Computed values

Compound; Space group; Method; Result
SrHfBi2; R-3m; r2SCAN+rVV10; "hafnium 5d occupation number per atom 2.7; bismuth 6s occupation number per atom 1.7; centroid of the occupied Bi 6s PDOS (EF = 0) -10.95 eV; bismuth 6p occupation number per atom 4.2; centroid of the occupied Bi 6p PDOS (EF = 0) -2.45 eV"
AuCu15Zn4; P4/mmm, no. 123; r2SCAN; "copper 3d occupation number per atom 9.8; centroid of the occupied Cu 3d PDOS (EF = 0) -3.14 eV; gold 5d occupation number per atom 9.7; centroid of the occupied Au 5d PDOS (EF = 0) -5.26 eV; zinc 3d occupation number per atom 10; centroid of the occupied Zn 3d PDOS (EF = 0) -7.73 eV"